DFT results

With r²SCAN, we obtain for a native C interstitial paired with substitutional B on the C site in 4H-SiC (4H polytype, charge -1, Cs symmetry, atom: the defect's B, with 1 C and 2 Si as neighbours) an on-site IFC along the stiffest principal axis (rest of the lattice fixed) of 47.1 eV/Å², a self-force constant along the middle principal axis with the rest of the lattice frozen of 27.8 eV/Å² and an on-site force constant along the softest direction (all other atoms fixed) of 7.73 eV/Å².
Calculations on O in an interstitial position paired with a substitutional N impurity in diamond cubic Si (charge +1, Cs symmetry, atom: the defect's O, with 2 Si as neighbours) with r²SCAN yield an on-site IFC along the stiffest principal axis (rest of the lattice fixed) of 56.7 eV/Å², a self-force constant along the middle principal axis with the rest of the lattice frozen of 4.70 eV/Å² and an on-site force constant along the softest direction (all other atoms fixed) of 1.92 eV/Å².